First-principles data

| formula | case | functional | remark | result |
|---|---|---|---|---|
| loss of one H atom from adsorbed CHOH to the surface, forming COH* and H*, on Al-terminated NiAl(100) | - | r²SCAN+rVV10//rev-vdW-DF2 | not checked against measurements | reaction energy for separately adsorbed reactants and products 0.46 eV |
| the reaction Hf(cyclo[CCHCHCHCH])Cp(NH)* → HfCp(NH)* + cyclo[CCHCHCHCH]* on Hf/N-terminated HfN(100) | - | r²SCAN+rVV10//rev-vdW-DF2 | this method puts whole depositions too far uphill | reaction energy for separately adsorbed reactants and products 0.89 eV |
| Pd(111) whose terrace holds 3.8 Cl atoms per nm² | etch step *PdCl + *Cl → PdCl2(g) (the Pd is an adatom, and takes Cl from the terrace), 1.05 nm² surface cell | r²SCAN+rVV10 | not checked against measurements; r2SCAN+rVV10's magnetism here may be an artefact | energy of reaction to the adsorbed products, desorption energy not included -0.46 eV; reaction energy to the adsorbed product in its lowest form found -0.68 eV |
| RuCl4* + AlCl3* → AlCl4* + RuCl3* step on the (110) surface of RuAl with mixed Al/Ru termination | - | optB88-vdW//rev-vdW-DF2 | this method puts whole depositions too far uphill | reaction energy for separately adsorbed reactants and products 0.83 eV |